At the r²SCAN level, tetragonal LiScSe2 (space group I4_1/amd) (non-spin-polarized) shows an energy of formation of -1.80 eV/atom. According to r²SCAN, orthorhombic Cd2SeS (space group Pna2_1) has an energy of formation of -0.79 eV/atom. According to r²SCAN, rhombohedral SrSnN2 (space group R-3m) has an energy of formation of -0.41 eV/atom. According to r²SCAN, orthorhombic Mg2PN3 (space group Cmc2_1) has an energy of formation of -1.12 eV/atom. At the r2SCAN+U+rVV10 level, orthorhombic ZrMoO2F6 (space group Amm2) shows an energy of formation of -3.10 eV/atom. According to r²SCAN, orthorhombic K5AlO4 (space group Pbca) has an energy of formation of -1.89 eV/atom. At the r²SCAN level, 1T-LiTiS2 (space group P-3m1) shows an energy of formation of -1.63 eV/atom. According to r2SCAN+rVV10, Be2ClF7 (space group Cc) has an energy of formation of -2.38 eV/atom. At the r²SCAN level, monoclinic Ti3W (space group P2_1/m) shows an energy of formation of 0.04 eV/atom. According to PBEsol, rhombohedral Cs6ZnTl6Ge6 (space group R-3) has an energy of formation of -0.14 eV/atom. According to HSE06, monoclinic Pb4Zr3TiO12 (space group Cm) has an energy of formation of -2.49 eV/atom. According to r2SCAN+U, triclinic Ni3Au6O14 (space group P1) has an energy of formation of -0.35 eV/atom. At the r²SCAN level, rhombohedral ZnGaBO4 (space group R3) shows an energy of formation of -2.11 eV/atom. According to r2SCAN+rVV10, stannite-type Cu2HgSiTe4 has an energy of formation of -0.13 eV/atom. At the PBEsol level, cubic Zr3Nb2MoO (space group Fd-3m) shows an energy of formation of -0.85 eV/atom. At the r²SCAN level, orthorhombic Cs6Ni3Sb2P4 (space group Cmcm) shows an energy of formation of -0.54 eV/atom. According to r2SCAN+rVV10, tetragonal HgCd2S3 (space group I-4m2) has an energy of formation of -0.59 eV/atom. According to HSE06, rhombohedral PbBi4Mg2Ti3O15 (space group R3c) has an energy of formation of -2.13 eV/atom. According to r²SCAN, tetragonal V7Fe17Ga4Al4 (space group I4mm) has an energy of formation of -0.15 eV/atom. According to r2SCAN+rVV10, trigonal Au3NbTe4 (space group P-3m1) has an energy of formation of 0.04 eV/atom. According to HSE06+D3, orthorhombic (NO)(BF4) (space group Pnma) has an energy of formation of -1.99 eV/atom. According to r2SCAN+rVV10, KY4Bi2Te3 (space group R-3m) has an energy of formation of -1.44 eV/atom. According to r²SCAN, Al6TeO12 (space group R-3) has an energy of formation of -2.82 eV/atom. At the r²SCAN level, monoclinic Sc6ZrN7 (space group C2/m) shows an energy of formation of -2.18 eV/atom.